## Fr2LiMoF6 in Fm-3m
r2SCAN+U results
magnitude of the Mo spin magnetic moment with spin-orbit coupling: 1.78 μB
net spin moment with SOC: 3.00 μB per formula unit

## monoclinic SrPtAuSb2 in P2_1/m
r2SCAN meta-GGA results
real part ε1 of the complex permittivity for 633 nm light: -0.02
absorptive part ε2 of the complex permittivity for 633 nm light: 12

## monoclinic Na2Yb(CO3)2F in C2/c
r2SCAN meta-GGA results
C–O nearest-neighbor distance: 1.26 angstrom
Yb–O nearest-neighbor distance: 2.21 angstrom
Yb–F nearest-neighbor distance: 2.22 angstrom
Na–O nearest-neighbor distance: 2.24 angstrom

## cubic LaH2
r2SCAN meta-GGA results
absorptive part ε2 of the interband dielectric function averaged from 800 to 2500 nm: 0.03

## orthorhombic CaMg3O4 in Cmmm
r2SCAN meta-GGA results
average Ca Bader charge: 1.48 e
average Mg Bader charge: 1.74 e
average O Bader charge: -1.68 e

## rhombohedral Na2TlGaF6 in R3
r2SCAN shifted to the HSE06 gap results
n∞: 1.54
clamped-ion dielectric permittivity ε(∞): 2.37
index of refraction at 589 nm: 1.56
Δn(λ → ∞): 0.003
birefringence (λ = 589 nm): 0.001
Abbe value: 42

## cubic AuInGa in F-43m
r2SCAN meta-GGA results
interband imaginary permittivity ε″ at 3 eV: 8.0
interband imaginary permittivity ε″ at 5 eV: 4.1

## α-NaHg
r2SCAN meta-GGA results
shear modulus: 8.1 GPa
modulus of elasticity: 21.5 GPa
Poisson's ratio: 0.33
ρ: 7.39 g/cm3
K: 21.2 GPa
universal anisotropy index A^U: 0.53

## orthorhombic Y2Ag3In in Fmmm
r2SCAN meta-GGA results
hyperbolic window width: 0.00 eV
absorptive part ε2 of the interband dielectric function averaged from 800 to 2500 nm: 36

## monoclinic Na3Sc2PaTe6 in C2/m
r2SCAN+rVV10 results
EFG Vzz (Sc): -0.47 ×10²¹ V/m²
quadrupole asymmetry parameter for scandium: 0.17
magnitude of the Sc quadrupole coupling constant: 2.50 MHz
maximum scandium nuclear quadrupole resonance (NQR) frequency: 0.533 MHz

## triclinic Cd2FeNpO6 in P-1
r2SCAN+U results
avg. Bader vol. (Cd): 15.0 Å3
avg. Bader vol. (Fe): 9.2 Å3
avg. Bader vol. (Np): 13.8 Å3
avg. Bader vol. (O): 12.7 Å3

## tetragonal Ce4FeBi2 in I4/mmm
r2SCAN+rVV10 results
electron occupation of the 5d subshell per cerium atom: 2.3
occupied Ce 5d band center relative to the Fermi level: -2.19 eV
electron occupation of the 4f subshell per cerium atom: 1.2
occupied Ce 4f band center relative to the Fermi level: -0.79 eV
electron occupation of the 3d subshell per iron atom: 6.9
occupied Fe 3d band center relative to the Fermi level: -2.29 eV